DFT results

We ran r2SCAN (VASP) on interstitial Pt at the extrinsic stacking fault on (111) in germanium (Fd-3m) (charge q = 0, vs. its ground-state bulk site) (remark: not checked against measurements) and found that its segregation energy at a site with 6 germanium neighbours, 0.0 Å from the fault centre is -0.021 eV, its segregation energy at a site with 6 germanium neighbours, 1.7 Å from the fault centre is -0.170 eV, its segregation energy at a site with 6 germanium neighbours, 4.9 Å from the fault centre is -0.164 eV and its segregation energy at a site with 6 germanium neighbours, 11.5 Å from the fault centre is 0.006 eV.
When C on In's site at the intrinsic stacking fault on (111) in indium monoantimonide (F-43m) (q = +1, with respect to the same defect in the bulk on the polar fault's low-energy side) is calculated with r2SCAN (VASP) (remark: not checked against measurements; the reference site may not be converged; uncertain by about 0.005 eV from the potential step across the fault), the relative energy of the site with local hexagonal stacking 0.5 Å from the fault midplane on the cation-face side is 0.004 eV, the site energy E_site in hexagonal (ABA) stacking at a distance of 3.3 Å from the central plane of the fault in the anion-face direction is 0.059 eV, the E_seg (cubic stacking, 4.3 Å from the fault midplane toward the cation face) is -0.010 eV and the E_site (cubic stacking, 7.1 Å from the fault midplane toward the anion face) is 0.038 eV.
We ran PBEsol on rescaled r2SCAN geometries (VASP) on Se on Si's site at the intrinsic stacking fault on (111) in elemental silicon (Fd-3m) (net charge 0, measured from its energy on the bulk site) (remark: not checked against measurements) and found that its segregation energy in a hexagonally stacked layer 0.4 Å from the fault centre is -0.163 eV and its segregation energy in a hexagonally stacked layer 2.8 Å from the fault centre is 0.075 eV.
We ran PBEsol on rescaled r2SCAN geometries (VASP) on P on Si's site at the stacking fault (4,1) on (0001) in carborundum (P63mc) (4H, Zhdanov sequence running toward the Si face, q = +1, with respect to the same defect at the bulk cubic site on the polar fault's low-energy side) (remark: not checked against measurements; uncertain by about 0.005 eV from the potential step across the fault) and found that its E_seg (cubic stacking, 0.3 Å from the fault midplane toward the cation face) is 0.098 eV, its E_site (cubic stacking, 2.2 Å from the fault midplane toward the anion face) is 0.035 eV and its E_site (cubic stacking, 4.7 Å from the fault midplane toward the anion face) is -0.003 eV.